Calculations on Ni on the Al site at the (112)[1-10] symmetric tilt grain boundary in θ-CuAl2 (on the Al site under the strongest compression, 1 solute/0.83 nm²) with r²SCAN (remark: not checked against measurements) yield a segregation energy from a substitutional site in bulk CuAl2 (negative if bound) of -1.04 eV.